Calculated properties

Q: What does TPSS give for Ge5Si3 (Pmm2) (remark: doubtful: it includes the strain energy of another functional's geometry)?
A: The formation energy per atom is 0.04 eV per atom.

Q: What does SevenNet-l3i5 (machine-learned potential) give for monoclinic La2YLuO6 (Cm, monoclinic)?
A: The formation energy per atom is -3.46 eV per atom.

Q: What does DFT-PBE give for tetragonal ScTaO4 (I-4m2, tetragonal)?
A: The formation energy per atom is -3.20 eV per atom.

Q: What does PBE+D3 give for trigonal InAlPAs (P3m1, trigonal)?
A: The formation energy per atom is -0.36 eV per atom.

Task: estimate the PBE+D3(BJ) result for trigonal CdHgZnSe3 (P3m1, trigonal).
Answer: formation energy per atom -0.43 eV per atom

Task: estimate the PBE+U result for trigonal MnAl2O4F (P3_2, trigonal).
Answer: formation energy per atom -2.81 eV per atom

Q: What does PBE+D3(BJ) give for trigonal Ga8Te3Se3S2 (P3m1, trigonal)?
A: The formation energy per atom is -0.46 eV per atom.

Task: estimate the DFT (LDA) result for orthorhombic Au3Ag3Sn2 (Pmm2, orthorhombic) (remark: doubtful: it includes the strain energy of another functional's geometry).
Answer: formation energy per atom 0.08 eV per atom